DFT results

1. gaseous ZnMe(dmae), name: (2-dimethylaminoethoxo)(methyl)zinc: ωB97M-V//ωB97X-D3(BJ) (remark: not checked against measurements) IE_v 8.72 eV, adiabatic ionisation energy to the rearranged cation 7.67 eV
2. elementary step SiClCH3* → CH3* + SiCl* over the Si termination of hexagonal MoSi2(10-11): rev-vdW-DF2 (remark: this method missed its lab check) transition-state energy relative to the adsorbed reactant 1.16 eV
3. amorphous Si3N4 with 4.3 NH2 and 4.3 NH per nm², reaction [C2H3O2]* + Hf(MeCp)2Me(OMe) → Me* + [C2H3O2]Hf(MeCp)2(OMe) (Hf(MeCp)2Me(OMe) = methoxo(methyl)bis(methylcyclopentadienyl)hafnium) at a full inhibitor layer of acetic acid (bound by AcOH + NH2* → C2H3O2* + NH3; 4.3 per nm²), less one molecule per cell,, 1.16 nm² cell: HSE06-D3(BJ)//r2SCAN+rVV10 (remark: not checked against measurements; an unconfirmed saddle; its edge-sharing tetrahedra may be unusually reactive; one patch of a glass that a learned potential made; the slab has a lower form) transition-state energy relative to the separated reactants 1.26 eV, surface reaction barrier starting from the adsorbed state 2.37 eV
4. amorphous InZnO_x (In/Zn = 5/1), In atom (bonded to 5 O; 2.72 Å from the defect) at interstitial H (charge -1; as H on metal; nearest metals In at 1.9 Å, In at 2.0 Å, In at 2.7 Å, In at 2.9 Å and In at 3.4 Å): LAK on r2SCAN geometries (remark: such values missed their lab check, which had only other elements; a learned potential made the glass; usually not the lowest form at this charge; includes a lasting rearrangement of the glass) C_Q(¹¹⁵In) -239 MHz